Calculated properties

Compound & Case & Functional & Remark & Result \\
\hline
fluorinated m-HfO$_2$($\bar{1}$11) at a coverage of 18.3 F atoms nm⁻² & N atom (bonded to 2 C and Ta; N-C 1.45 Å, N-Ta 2.04 Å) of intact adsorbed Ta(NMe2)5, areal coverage of 0.76 per square nanometer & HSE06 ΔSCF on r2SCAN+rVV10 geometries & its lab check passed, but had no case like this; the surface is metastable, as it has a lower form; a bond of the surface opens & binding energy E$_b$ of the nitrogen 1s level with respect to the vacuum level of the surface without adsorbates (calibrated to one measured line) 405.99 eV \\
pristine GaN(10$\bar{1}$0) & surface N atom (bonded to 3 Ga, and to Al of the adsorbate; 0.1 Å above the adsorbate-free surface's top heavy atom) beside reacted AlMe2(OiPr) (split into C4H10AlO (on Ga and N) and CH3 (on Ga)), areal coverage of 1.01 per square nanometer & HSE06 ΔSCF on r2SCAN+rVV10 geometries & its lab check passed, but had no case like this; other products may be lower & binding energy E$_b$ of the nitrogen 1s level with respect to the vacuum level of the surface without adsorbates (calibrated to one measured line) 402.00 eV; N 1s chemical shift referenced to the substrate's own N 1s line 0.21 eV \\